Calculated properties

hybrid DFT (HSE06) gives Sr2PdO4 in Cmmm a computed minimum direct band gap of 2.699 eV.
r2SCAN+rVV10 gives CaPb₂F₆ in Immm a computed minimum direct band gap of 5.129 eV.